r²SCAN gives Li$_{3}$IrH$_{6}$ (Pnma) (remark: has imaginary modes) a softest phonon mode frequency (negative if unstable) of -189 cm⁻¹, an ω$_{max}$ of 2235 cm⁻¹ and a highest zone-centre LO frequency of 2234 cm⁻¹.
r²SCAN predicts that Cu3Mo2O10 (P21/c) (remark: has imaginary modes) has a softest phonon mode frequency (negative if unstable) of -81 cm⁻¹.
r²SCAN gives ThAl$_{4}$C$_{4}$ (I4/m) (remark: has imaginary modes) a softest phonon mode frequency (negative if unstable) of -28 cm⁻¹.
r²SCAN gives CuZn$_{3}$W$_{4}$O$_{16}$ (P2) (remark: has imaginary modes) a softest phonon mode frequency (negative if unstable) of -13 cm⁻¹, an ω$_{max}$ of 905 cm⁻¹ and a highest zone-centre LO frequency of 897 cm⁻¹.
r2SCAN+U gives NiV$_{2}$O$_{6}$ (P$\bar{3}$1m) (remark: has imaginary modes) a softest phonon mode frequency (negative if unstable) of -305 cm⁻¹ and an ω$_{max}$ of 746 cm⁻¹.
r²SCAN gives LaGdO$_{3}$ (Pnma) (remark: has imaginary modes) a softest phonon mode frequency (negative if unstable) of -45 cm⁻¹ and an ω$_{max}$ of 598 cm⁻¹.
r2SCAN+rVV10 predicts that BiAsTe3 (P21/m) (remark: has imaginary modes) has a softest phonon mode frequency (negative if unstable) of -43 cm⁻¹, an ω$_{max}$ of 197 cm⁻¹ and a highest zone-centre LO frequency of 196 cm⁻¹.
r2SCAN+rVV10 gives RbCu$_{2}$Br$_{3}$ (Cmcm) (remark: has imaginary modes) a softest phonon mode frequency (negative if unstable) of -11 cm⁻¹, an ω$_{max}$ of 222 cm⁻¹ and a highest zone-centre LO frequency of 222 cm⁻¹.
r2SCAN+U predicts that CaNi(SeO$_{4}$)$_{2}$ (R$\bar{3}$) (remark: has imaginary modes) has a softest phonon mode frequency (negative if unstable) of -63 cm⁻¹, an ω$_{max}$ of 919 cm⁻¹ and a highest zone-centre LO frequency of 915 cm⁻¹.
r2SCAN+rVV10 predicts that TeSeO$_{4}$ (Pmmn) (remark: has imaginary modes) has a softest phonon mode frequency (negative if unstable) of -90 cm⁻¹, an ω$_{max}$ of 837 cm⁻¹ and a highest zone-centre LO frequency of 825 cm⁻¹.
r²SCAN gives layered perovskite Li$_{2}$La$_{2}$Ti$_{3}$O$_{10}$ (remark: has imaginary modes) a softest phonon mode frequency (negative if unstable) of -191 cm⁻¹, an ω$_{max}$ of 888 cm⁻¹ and a highest zone-centre LO frequency of 888 cm⁻¹.